Calculated properties

crystal, system, functional, remark, "impurity segregation energy from substitutional solution in bulk copper, energetically most favourable site (negative if bound) [eV]"
P impurity at a Σ19 [1-10](331) symmetric tilt GB in fcc Cu, solute concentration at the boundary of 1 atom/1.11 nm², PBEsol, the same calculation in r2SCAN missed its lab check, -0.50